{"formula": "Sn₂GeSe₃", "sg": "P3m1", "case": "ε_biax = +0.8% in the (112̄0) plane", "xc": "MACE-MPA-0 (machine-learned potential)", "remark": "without LO-TO splitting", "highest zone-center phonon frequency [cm⁻¹]": 169}
{"formula": "Ti₂InB₆", "sg": "R3̄m", "xc": "HSE06", "remark": "without LO-TO splitting", "highest zone-center phonon frequency [cm⁻¹]": 918}
{"formula": "CoCuGa₂", "sg": "I4̄m2", "xc": "PBEsol", "remark": "without LO-TO splitting", "highest zone-center phonon frequency [cm⁻¹]": 238}
{"formula": "SrMoF6", "sg": "I4/m", "xc": "MACE-MPA-0 (machine-learned potential)", "remark": "doubtful; without LO-TO splitting", "highest zone-center phonon frequency [cm⁻¹]": 587}